First-principles data

Calculations on KMnAs (No. 129) with r²SCAN+rVV10 yield a mean phonon frequency (K) of 125 cm-1, a mean phonon frequency (Mn) of 165 cm-1 and a mean phonon frequency (As) of 146 cm-1.
With DFT (r2SCAN), we obtain for LiSiBO4 (No. 82) a mean phonon frequency (Li) of 365 cm-1, a mean phonon frequency (Si) of 602 cm-1, a mean phonon frequency (B) of 851 cm-1 and a mean phonon frequency (O) of 570 cm-1.
Calculations on Sm3NiGaS7 (No. 173) with DFT (r2SCAN) yield a mean phonon frequency (Sm) of 105 cm-1, a mean phonon frequency (Ni) of 148 cm-1, a mean phonon frequency (Ga) of 190 cm-1 and a mean phonon frequency (S) of 242 cm-1.
Calculations on spinel zinc indate with DFT (r2SCAN) yield a mean phonon frequency (Zn) of 168 cm-1, a mean phonon frequency (In) of 180 cm-1 and a mean phonon frequency (O) of 429 cm-1.
Calculations on BeCdGe2As4 (I-4) with DFT (r2SCAN) yield a mean phonon frequency (Be) of 426 cm-1, a mean phonon frequency (Cd) of 113 cm-1, a mean phonon frequency (Ge) of 189 cm-1 and a mean phonon frequency (As) of 177 cm-1.
With DFT (r2SCAN), we obtain for NaCdPO4 (Pnma) a mean phonon frequency (Na) of 203 cm-1, a mean phonon frequency (Cd) of 129 cm-1, a mean phonon frequency (P) of 631 cm-1 and a mean phonon frequency (O) of 491 cm-1.
With r²SCAN+rVV10, we obtain for Na2PbI4 (Cmmm) a mean phonon frequency (Na) of 128 cm-1, a mean phonon frequency (Pb) of 61 cm-1 and a mean phonon frequency (I) of 65 cm-1.
With r²SCAN+rVV10, we obtain for Ba6Te5Se (C2/m) a mean phonon frequency (Ba) of 82 cm-1, a mean phonon frequency (Te) of 84 cm-1 and a mean phonon frequency (Se) of 98 cm-1.